Simulation summary

* amorphous SiO2 with 4.1 F per nm², reaction RuO4 → RuO4* (with its Ru=O added across a bond of the surface's Si, which opens), 1.45 nm² cell, gas at 10 Pa: transition-state theory on optB88-vdW//r²SCAN+rVV10 (remark: r2SCAN+rVV10 missed its lab check on sticking probabilities; a higher saddle may lie on the way; an unconfirmed saddle; one patch of a glass that a learned potential made; the slab has a lower form; with estimated vibrations) Arrhenius activation energy for reaction from the adsorbed state (250 °C) 1.06 eV, log10 of the forward rate constant from the adsorbed state (s⁻¹) at 250 °C 0.9, log₁₀ of the forward reaction rate per surface site (s⁻¹) at 250 °C, back reaction ignored -5.3
* NH2/NH-terminated amorphous Si3N4 (4.3 NH2/nm², 4.3 NH/nm²), reaction N-H* + AlCl3 → N-AlCl2* + HCl, supercell area 1.16 nm², p_gas = 10 Pa: transition-state theory on optB88-vdW//r²SCAN+rVV10 (remark: r2SCAN+rVV10 missed its lab check on sticking probabilities; its edge-sharing tetrahedra may be unusually reactive; one patch of a glass that a learned potential made; the slab has a lower form) Arrhenius activation energy for reaction from the adsorbed state (250 °C) 1.05 eV, log10 of the forward rate constant from the adsorbed state (s⁻¹) at 250 °C 2.3, lg of the reactive collision probability at the surface at 250 °C 0.0
* bare TiN(100), reaction WF6 → WF5* + F* at a full inhibitor layer of aniline (bound by aniline → C6H6N* + ½ H2; 4.5 per nm²), less one molecule per cell,, 1.78 nm² cell, gas at 10 Pa: transition-state theory on r²SCAN+rVV10 (remark: not checked against measurements; from a constrained structure, not a true saddle; the adsorbed precursor is ionized, so this holds only at about one per cell; the rate leaves out the wait in a deeper state, so may be far too fast; the top may be a constrained point on the way into the layer; with estimated vibrations) Arrhenius activation energy for reaction from the adsorbed state (400 °C) 0.27 eV, log10 of the first-order pre-exponential factor for reaction of the adsorbed species in s⁻¹ at 400 °C 12.2, log10 of the forward rate constant from the adsorbed state (s⁻¹) at 400 °C 10.2
* clean tungsten (110) surface, reaction Hf(NMe2)4 → C8H23HfN4* + H* (by C-H scission; Hf(NMe2)4 = tetrakis(dimethylamido)hafnium) at a full inhibitor layer of iodoethane (bound by EtI → C2H4* + I* + ½ H2; 2.7 per nm²), supercell area 1.48 nm², p_gas = 10 Pa: transition-state theory on optB88-vdW//r²SCAN+rVV10 (remark: not checked against measurements; the inhibitors move aside, over an unknown barrier; with estimated vibrations) Arrhenius activation energy for reaction from the adsorbed state (250 °C) 0.98 eV, log10 of the forward rate constant from the adsorbed state (s⁻¹) at 250 °C -1.0, log10 of the backward rate constant (s⁻¹) at 250 °C 8.5, lg of the reactive collision probability at the surface at 250 °C -12.0